First-principles data

| compound | system | theory | remark | result |
|---|---|---|---|---|
| W_Ga + H near the interface of amorphous HfO<sub>2</sub> on amorphous InGaZnO<sub>4</sub> | 2.8 angstroms inside the InGaZnO<sub>4</sub> (amorphous) from interface 1 | r²SCAN | one site in one model; includes a wider rearrangement of the stack; an unsure charge correction; its depth differs with its charge; not checked against measurements | binding energy of H relative to a free H atom (positive if bound), Fermi level at the VBM of amorphous InGaZnO<sub>4</sub> 4.58 eV; energy released on binding a free H atom, with the Fermi level at mid-gap of amorphous InGaZnO<sub>4</sub> 3.82 eV; energy released on binding a free H atom, with the Fermi level at the conduction-band minimum of amorphous InGaZnO<sub>4</sub> 3.07 eV |
| a C dangling bond (backed by three C) with added H near the interface of SiO2 on diamond(111) | 0.9 Å into the diamond from interface 2 | HISS | one site in one model; a lower structure may be missing; not checked against measurements | dissociation energy for release of a free H atom, defect charge q = 0 in both initial and final states 4.55 eV; binding energy (positive if bound) relative to a free H atom (Fermi level at the VBM of diamond) 4.46 eV; binding energy (positive if bound) relative to a free H atom (Fermi level at mid-gap of diamond) 4.55 eV; binding energy (positive if bound) relative to a free H atom (Fermi level at the CBM of diamond) 2.26 eV |
| P at the Si site with added H near the interface of a HfO<sub>2</sub>/SiO<sub>2</sub> bilayer on Si<sub>0.75</sub>Ge<sub>0.25</sub>(001) strained to match Si | 3.1 Å into the Si<sub>0.75</sub>Ge<sub>0.25</sub> from interface 1, its upper (001) face against SiO<sub>2</sub> | HISS | one site in one model; the passivant doesn't stay bonded at the defect; its depth differs with its charge; not checked against measurements | BE w.r.t. free H atom (positive = bound, midgap E<sub>F</sub> in Si<sub>0.75</sub>Ge<sub>0.25</sub>) 1.54 eV; E<sub>bind</sub>(H) (isolated-atom reference, exothermic positive, E<sub>F</sub> = E<sub>CBM</sub> of Si<sub>0.75</sub>Ge<sub>0.25</sub>) 2.12 eV |
| oxygen vacancy with incorporated hydrogen near the interface between amorphous HfO<sub>2</sub> and the amorphous Al<sub>2</sub>O<sub>3</sub> beneath it | 5.0 angstroms inside the Al<sub>2</sub>O<sub>3</sub> (amorphous) from interface 1 | HSE06 | one site in one model; not checked against measurements | dissociation energy for release of a free H atom, defect charge q = 0 in both initial and final states 1.90 eV; energy released on binding a free H atom, with the Fermi level at the conduction-band minimum of amorphous HfO<sub>2</sub> 3.00 eV |
| C on Ga's site with added H near the interface of SiO2 on the polar faces of GaN | in the GaN, 3.7 Å away from interface 1 with SiO<sub>2</sub>, gallium face (0001) | HSE06 | one site in one model; the passivant doesn't stay bonded at the defect; not checked against measurements | dissociation energy for release of a free H atom, defect charge q = +2 in both initial and final states 4.40 eV; dissociation energy for release of a free H atom, defect charge q = +1 in both initial and final states 2.64 eV; hydrogen binding energy referenced to the free atom (Fermi energy at the GaN valence-band maximum, positive if favourable) 4.40 eV; BE w.r.t. free H atom (positive = bound, midgap E<sub>F</sub> in GaN) 3.15 eV |
| C_O + H near the interface of amorphous Al<sub>2</sub>O<sub>3</sub> on amorphous InGa<sub>3</sub>Zn<sub>2</sub>O<sub>8</sub> | 1.0 angstroms inside the InGa<sub>3</sub>Zn<sub>2</sub>O<sub>8</sub> (amorphous) from interface 1 | HISS | one site in one model; includes a wider rearrangement of the stack; an unsure charge correction; the passivant doesn't stay bonded at the defect; its depth differs with its charge; not checked against measurements | dissociation energy for release of a free H atom, defect charge q = +6 in both initial and final states 1.05 eV; binding energy of H relative to a free H atom (positive if bound), Fermi level at the VBM of amorphous InGa<sub>3</sub>Zn<sub>2</sub>O<sub>8</sub> 6.33 eV; energy released on binding a free H atom, with the Fermi level at mid-gap of amorphous InGa<sub>3</sub>Zn<sub>2</sub>O<sub>8</sub> 4.42 eV |
| O vacancy near the Si<sub>4</sub>O<sub>5</sub>N<sub>2</sub>-on-Si(001) interface after H addition to the defect | 4.7 angstroms inside the Si<sub>4</sub>O<sub>5</sub>N<sub>2</sub> (amorphous) from interface 1 | HSE06 | one site in one model; the defect moves or rebonds away from this site; its rebonding leaves an atom further out short of a bond; the passivant doesn't stay bonded at the defect; its depth differs with its charge; not checked against measurements | dissociation energy for release of a free H atom, defect charge q = +2 in both initial and final states 2.18 eV |
| V_N–H pair near the Si<sub>3</sub>N<sub>4</sub>/Al<sub>0.25</sub>Ga<sub>0.75</sub>N heterointerface on the polar faces | 1.2 Å into amorphous Si<sub>3</sub>N<sub>4</sub> from interface 1 (metal-polar Al<sub>0.25</sub>Ga<sub>0.75</sub>N(0001)/Si<sub>3</sub>N<sub>4</sub>) | HISS | one site in one model; the passivant doesn't stay bonded at the defect; its depth differs with its charge; not checked against measurements | dissociation energy for release of a free H atom, defect charge q = +3 in both initial and final states 2.94 eV; dissociation energy for release of a free H atom, defect charge q = +2 in both initial and final states 3.90 eV; hydrogen binding energy referenced to the free atom (Fermi energy at the Al<sub>0.25</sub>Ga<sub>0.75</sub>N valence-band maximum, positive if favourable) 4.16 eV; BE w.r.t. free H atom (positive = bound, midgap E<sub>F</sub> in Al<sub>0.25</sub>Ga<sub>0.75</sub>N) 2.70 eV |
| O vacancy with added H near the interface of orthorhombic Hf<sub>0.5</sub>Zr<sub>0.5</sub>O<sub>2</sub>(100) on amorphous Al<sub>2</sub>O<sub>3</sub> | 0.7 angstroms inside the Al<sub>2</sub>O<sub>3</sub> (amorphous) from interface 1 | r²SCAN | one site in one model; a lower structure may be missing; the passivant doesn't stay bonded at the defect; its depth differs with its charge; not checked against measurements | binding energy (positive if bound) relative to a free H atom (Fermi level at the VBM of orthorhombic Hf0.5Zr0.5O2) 4.18 eV |
| B on Si's site with added H near the interface of SiO2 on Si0.75Ge0.25(001) strained to Si | 3.5 Å into the Si0.75Ge0.25 from interface 1 | r²SCAN | one site in one model; not checked against measurements | dissociation energy for release of a free H atom, defect charge q = -1 in both initial and final states 1.22 eV; hydrogen binding energy referenced to the free atom (Fermi energy at the Si<sub>0.75</sub>Ge<sub>0.25</sub> valence-band maximum, positive if favourable) 1.99 eV; BE w.r.t. free H atom (positive = bound, midgap E<sub>F</sub> in Si<sub>0.75</sub>Ge<sub>0.25</sub>) 1.70 eV; E<sub>bind</sub>(H) (isolated-atom reference, exothermic positive, E<sub>F</sub> = E<sub>CBM</sub> of Si<sub>0.75</sub>Ge<sub>0.25</sub>) 1.42 eV |
| C_O + H near the interface of amorphous HfO<sub>2</sub> on amorphous In<sub>3</sub>GaZn<sub>2</sub>O<sub>8</sub> | 0.5 angstroms inside the In<sub>3</sub>GaZn<sub>2</sub>O<sub>8</sub> (amorphous) from interface 1 | r²SCAN | one site in one model; not checked against measurements | dissociation energy for release of a free H atom, defect charge q = -1 in both initial and final states 4.07 eV |
| regular As-As bond with an added H atom near the Al<sub>2</sub>O<sub>3</sub>/As-terminated In<sub>0.5</sub>Ga<sub>0.5</sub>As(001) interface | bottom As-terminated (001) In<sub>0.5</sub>Ga<sub>0.5</sub>As/Al<sub>2</sub>O<sub>3</sub> interface #2, site 1.2 Å into In<sub>0.5</sub>Ga<sub>0.5</sub>As | r²SCAN | one site in one model; includes a wider rearrangement of the stack; the passivant doesn't stay bonded at the defect; not checked against measurements | dissociation energy for release of a free H atom, defect charge q = +1 in both initial and final states 3.22 eV |
| O on N's site with added H near the interface of Si3N4 on the polar faces of GaN | in the GaN, 1.4 Å away from interface 1 with Si<sub>3</sub>N<sub>4</sub>, gallium face (0001) | r²SCAN | one site in one model; includes a wider rearrangement of the stack; not checked against measurements | dissociation energy for release of a free H atom, defect charge q = +1 in both initial and final states -0.10 eV |
| oxygen vacancy with incorporated hydrogen near the interface between amorphous La<sub>2</sub>O<sub>3</sub> and the amorphous SiO<sub>2</sub> beneath it | 6.1 angstroms inside the La<sub>2</sub>O<sub>3</sub> (amorphous) from interface 1 | r²SCAN | one site in one model; a nearby site is lower; a lower state of another sort isn't counted; a lower structure may be missing; the passivant doesn't stay bonded at the defect; its depth differs with its charge; not checked against measurements | dissociation energy for release of a free H atom, defect charge q = +2 in both initial and final states 2.53 eV; binding energy of H relative to a free H atom (positive if bound), Fermi level at the VBM of amorphous La<sub>2</sub>O<sub>3</sub> 5.22 eV; energy released on binding a free H atom, with the Fermi level at mid-gap of amorphous La<sub>2</sub>O<sub>3</sub> 3.35 eV |
| C on Si's site with added H near the interface of nitrided SiO2 on 4H-SiC(11-20) | 0.9 Å on the 4H-SiC side of interface 1 | HSE06 | one site in one model; the passivant doesn't stay bonded at the defect; not checked against measurements | dissociation energy for release of a free H atom, defect charge q = +1 in both initial and final states 4.87 eV; dissociation energy for release of a free H atom, defect charge q = 0 in both initial and final states 2.67 eV; binding energy of H relative to the gas-phase atom (Fermi energy at the valence-band maximum of 4H-SiC, positive if favourable) 4.87 eV; energy gain on capture of a neutral H atom from vacuum (Fermi level at the centre of the 4H-SiC gap, positive if exothermic) 3.31 eV |
| O vacancy with added H near the interface of orthorhombic Hf<sub>0.5</sub>Zr<sub>0.5</sub>O<sub>2</sub>(100) on amorphous SiO<sub>2</sub> | 0.7 Å beyond interface 1, inside orthorhombic Hf<sub>0.5</sub>Zr<sub>0.5</sub>O<sub>2</sub> | HISS | one site in one model; the defect moves or rebonds away from this site; the passivant doesn't stay bonded at the defect; includes a wider rearrangement of the stack; its depth differs with its charge; not checked against measurements | binding energy (positive if bound) relative to a free H atom (Fermi level at mid-gap of orthorhombic Hf0.5Zr0.5O2) 3.07 eV |